Q: What does HSE06 hybrid DFT give for NaGaH3 (space group P21/c)?
A: The theoretical band gap is 4.00 eV.

Q: What does r2SCAN+U give for CaGd15Ti15SiO48 (space group P1, #1)?
A: The volumetric mass density is 6.92 g/cm³ and the energy above the convex hull of competing phases is 19 meV per atom.

Q: What does DD-RSH-CAM with spin-orbit coupling give for Ba9Hg2Te9 (space group I4/mmm)?
A: The theoretical band gap is 1.75 eV.

Task: estimate the the study of doping limits (r2SCAN+rVV10, against HSE06's band edges) result for KSc3In2Se6 (space group C2/m).
Answer: p-type doping limit relative to the valence band maximum -0.67 eV and n-type pinning energy below the CBM 1.06 eV

Task: estimate the r2SCAN meta-GGA result for TaNi2Pd (space group P21/m, #11).
Answer: volumetric mass density 12.75 g/cm³, energy above the convex hull of competing phases 65 meV per atom, atomization energy per atom 5.66 eV per atom and total DOS at the Fermi energy 0.56 per eV per atom

Task: estimate the GGA-PBEsol result for NaSr6O6(O2) (space group P21/m, #11).
Answer: volumetric mass density 4.66 g/cm³, energy above the convex hull of competing phases 26 meV per atom and total DOS at the Fermi energy 0.12 per eV per atom

Task: estimate the RPA, on RPBE's structures result for a (10-10) slab of NiAs-type rhodium monotelluride (sites: 1).
Answer: RPA adsorption energy of O 1.61 eV, RPA adsorption energy of OH 0.27 eV and adsorption energy difference (O minus OH) in the random phase approximation 1.35 eV

Task: estimate the r2SCAN meta-GGA result for a (001) slab of Sr21Gd2O24 (space group P2/m, #10).
Answer: surface formation energy 0.60 J m⁻²

Task: estimate the HSE06 hybrid DFT result for KNaTa2O6 (space group R3, #146).
Answer: theoretical band gap 3.76 eV

Q: What does r2SCAN+rVV10 give for KVN2 (space group C2/c, #15)?
A: The ΔH_f is -0.81 eV per atom.

Q: What does r2SCAN+rVV10 give for SrNi2Ge2 (space group I4/mmm, #139) (without spin polarization)?
A: The ΔH_f is -0.53 eV per atom.

Task: estimate the HSE06 hybrid DFT result for Sr3Pr4O9 (space group P-3m1, #164) (remark: 4f levels left out).
Answer: theoretical smallest direct band-gap energy E_g,dir 5.33 eV